Crystal, Theory, Formation energy [eV per atom]
orthorhombic perovskite RhEuO3, r2SCAN meta-GGA, -2.10